{"compound": "zinc-blende aluminium arsenide", "space_group": "F-43m, No. 216", "system": "Gd_{Al}", "method": "HSE06", "remark": "this charge state isn't settled", "nearest-neighbour Gd–As distance, charge state +1 [angstrom]": 2.74, "off-centre displacement of the Gd atom at charge +1 [angstrom]": 0.63, "nearest-neighbour Gd–As distance, charge state 0 [angstrom]": 2.71, "off-centre displacement of the Gd atom at charge 0 [angstrom]": 0.19}